Simulation summary

* ZrSn₂S₂Se₄ in P3m1: rVV10 (remark: doubtful: the gap is so narrow that the bands may be inverted) CBM effective mass 0.48 m_e
* KAuI₂ in P6₃/mmc: DFT (PBEsol) CBM effective mass 0.52 m_e